Computed values

At the HSE06//r²SCAN+rVV10 level, the reaction O(surface) + Cl2(g) → 2 Cl(surface) + 1/2 O2(g) on Cl-substituted α-quartz SiO₂(0001) (4.9 O nm⁻² removed from the clean siloxane surface, 2 Cl added per O removed) (1.44 nm² surface cell) (remark: not checked against measurements; a rebuilt layer, which a real surface needn't reach) shows a ΔEr averaged over coverage from 0 to this value of 0.54 eV.